Calculated properties

PrBi₂O₄Cl [P4/mmm] / r2SCAN / enthalpy of formation: -2.1 eV per atom